{"formula": "beta-Ag₂CdI₄", "sg": "#121", "case": "neutral vacant silver site, 35-site supercell, all Δμ = 0 relative to the elemental phases", "xc": "r2SCAN+SOC", "remark": "doubtful: it includes the strain energy of another functional's geometry", "formation energy [eV]": 0.92}
{"formula": "TiPt₆Sn", "sg": "#123", "case": "neutral vacant titanium site, 32-site supercell, all Δμ = 0 relative to the elemental phases", "xc": "DFT-PBEsol", "formation energy [eV]": 4.01}
{"formula": "CaLaPt₄", "sg": "#216", "case": "neutral antisite calcium on the lanthanum sublattice, 24-site supercell, all Δμ = 0 relative to the elemental phases", "xc": "MS1", "remark": "doubtful: it includes the strain energy of another functional's geometry", "formation energy [eV]": 0.78}
{"formula": "Ba2CaPt7B2", "sg": "C2/m", "case": "neutral Pt vacancy (12-fold site), 36-atom cell, from the pure elements", "xc": "DFT-PBEsol", "formation energy [eV]": 1.79}
{"formula": "Y₂VAsO₈", "sg": "#119", "case": "neutral interstitial oxygen, 36-site supercell, all Δμ = 0 relative to the elemental phases", "xc": "DFT-PBEsol", "formation energy [eV]": 1.19}
{"formula": "Ga₇AlP₈", "sg": "#6", "case": "neutral vacant gallium site (site 3 of 5), 32-site supercell, all Δμ = 0 relative to the elemental phases", "xc": "MACE-MPA-0+D3(BJ) (machine-learned potential)", "formation energy [eV]": 3.01}
{"formula": "GeSi₅", "sg": "#146", "case": "neutral vacant silicon site (site 5 of 6), in the silicon-rich limit, using a cell of 48 atoms", "xc": "DFT (LDA)", "remark": "doubtful: it includes the strain energy of another functional's geometry", "formation energy [eV]": 3.29}
{"formula": "Sc2CoAl8", "sg": "P4/mmm", "case": "neutral Al interstitial, 33-atom cell, from the pure elements", "xc": "r2SCAN+rVV10", "formation energy [eV]": 1.50}
{"formula": "In₄AlAs₄Sb", "sg": "#119", "case": "neutral antisite aluminum on the arsenic sublattice (next to 4 In), 30-site supercell, all Δμ = 0 relative to the elemental phases", "xc": "DFT-PBEsol", "formation energy [eV]": 2.21}
{"formula": "In₆GaSn₂", "sg": "#12", "case": "neutral vacant tin site, 27-site supercell, all Δμ = 0 relative to the elemental phases", "xc": "DFT-r2SCAN", "formation energy [eV]": 0.07}
{"formula": "Au₅Cu₄Al", "sg": "#123", "case": "neutral vacant copper site (next to 8 Au and 6 Cu), 40-site supercell, all Δμ = 0 relative to the elemental phases", "xc": "r2SCAN+SOC", "remark": "doubtful: it includes the strain energy of another functional's geometry", "formation energy [eV]": 0.61}
{"formula": "WMoSSe₃", "case": "neutral vacant selenium site (site 1 of 3) in a sheet, 36-site supercell, all Δμ = 0 relative to the elemental phases", "xc": "DFT-HSE06", "formation energy [eV]": 2.70}